{"compound": "Al", "space_group": "P31m", "method": "PBEsol", "remark": "doubtful", "electronic density of states near the Fermi level (within about 0.4 eV) [states/eV per atom]": 0.458}
{"compound": "Hf5Zr2N2", "space_group": "C2/m", "system": "(010) surface, 8.8 Å film", "method": "r2SCAN", "surface energy per unit area [J/m^2]": 1.70}
{"compound": "Y4AgZn", "space_group": "P4/mmm", "system": "(110) surface, 12.5 Å film", "method": "vdW-DF3-opt2", "WF [eV]": 3.35}
{"compound": "Au8AgZn6", "system": "(0001) film, about 11 Å thick (on the ordered crystal's own axes), with Cu for the outermost Au", "method": "r2SCAN", "remark": "doubtful: the k-mesh, or the interpolation on it, may be too coarse", "WF [eV]": 4.55}
{"compound": "Bi2Sb2S3Te3", "system": "Pb substituting for Bi in a sheet, 1 in 4", "method": "HSE12", "theoretical gap between the highest occupied and lowest unoccupied levels [eV]": 0.133}
{"compound": "Fr2MoOCl5", "space_group": "I4mm", "system": "(100) surface, 10.9 Å film", "method": "PBEsol", "largest atomic spin magnetic moment [Bohr magnetons]": 0.442}
{"compound": "CsAg3Br6", "space_group": "P1", "system": "neutral vacancy on the Ag sublattice (6-fold site), 30-atom cell", "method": "TASK", "remark": "doubtful: the moment doesn't fit the electron count, so bands are partly filled on this k-mesh", "theoretical widest DOS gap near the Fermi level E_F [eV]": 3.688, "theoretical gap between the highest occupied and lowest unoccupied levels [eV]": 0.000}
{"compound": "Sc3CuAl2", "space_group": "P4/mmm", "system": "(101) surface, 6.1 Å film", "method": "r2SCAN", "⟨d_NN⟩ [angstrom]": 2.698, "film thickness measured between the outermost atomic centers [angstrom]": 5.393, "minimum interatomic distance [angstrom]": 2.509}
{"compound": "Hf2Ge", "space_group": "I4/mcm", "system": "substitutional Au on the Ge site, 1 in 8", "method": "HSE06", "electronic density of states near the Fermi level (within about 0.4 eV) [states/eV per atom]": 0.452}
{"compound": "CoPdSi4", "space_group": "R-3m", "system": "neutral vacancy on the Pd sublattice, 24-atom cell, from the pure elements", "method": "SevenNet-l3i5 (machine-learned potential)", "formation energy E_f [eV]": 2.00}
{"compound": "ordered PdBiTe0.5Se0.5", "space_group": "P21", "method": "r2SCAN", "heat of formation [eV atom⁻¹]": -0.37}
{"compound": "Mo2GaC MAX phase", "space_group": "P63/mmc", "system": "(10-10) surface, 5.3 Å film", "method": "HSE06", "WF [eV]": 4.49}
{"compound": "In7As3Sb4", "space_group": "C2/m", "system": "substitutional Sn on the In site (next to 1 As and 5 Sb), 1 in 21", "method": "r2SCAN", "unit cell dimension a [angstrom]": 13.74, "unit-cell edge length b [angstrom]": 4.153, "cell length c [angstrom]": 12.79, "average bond length at the dopant site (6 nearest neighbors) [angstrom]": 2.995, "relative change in volume per atom [%]": 0.186}
{"compound": "Ba3Ca", "space_group": "P4/mmm", "system": "(110) surface, 10.1 Å film", "method": "PET-OMAD-S (machine-learned potential)", "surface energy per unit area [J/m^2]": 0.25}
{"compound": "Cu3AsS4", "space_group": "I-42m", "system": "substitutional Sn on the Cu site (site 1 of 2), 1 in 12", "method": "HSE06", "electronic density of states near the Fermi level (within about 0.4 eV) [states/eV per atom]": 0.272}
{"compound": "CaYPd4Al2", "space_group": "P-6m2", "system": "(11-20) surface, 8.6 Å film", "method": "mBEEF", "WF [eV]": 3.84}
{"compound": "WOF3", "system": "substitutional Ta on the W site in a sheet, 1 in 4", "method": "r2SCAN", "WF [eV]": 5.63}
{"compound": "Na4In3RhSe8", "space_group": "R-3m", "method": "rev-vdW-DF2", "remark": "doubtful: it includes the strain energy of another functional's geometry", "alloy formation enthalpy from the R-3m parent compounds NaRhSe2 and NaInSe2 [meV atom⁻¹]": 9.089}
{"compound": "Sr2AgSbO6", "space_group": "I4/m", "method": "MACE-MPA-0 (machine-learned potential)", "V/N [A^3/atom]": 14.1}
{"compound": "MgAuAg3", "space_group": "Cmcm", "method": "MACE-MPA-0 (machine-learned potential)", "min. optical phonon freq. at Γ (imag. as negative) [cm-1]": 50.37}
{"compound": "Nb3Al2C", "space_group": "P4132", "system": "(001) surface, 7.1 Å film", "method": "r2SCAN", "⟨d_NN⟩ [angstrom]": 2.259, "film thickness measured between the outermost atomic centers [angstrom]": 6.167, "minimum interatomic distance [angstrom]": 1.964}
{"compound": "TaV2Ge6", "space_group": "C222", "system": "(001) surface, 13.2 Å film", "method": "PBEsol", "WF [eV]": 4.48}
{"compound": "Sc2RuIr", "system": "(110)-oriented film, about 9 Å thick, with Ag for the outermost Ir", "method": "HSE06", "WF [eV]": 4.19}
{"compound": "W5Mo3", "space_group": "R32", "system": "(10-10) surface, 10.2 Å film", "method": "r2SCAN+SOC", "electronic density of states near the Fermi level (within about 0.2 eV) [states/eV per atom]": 0.762}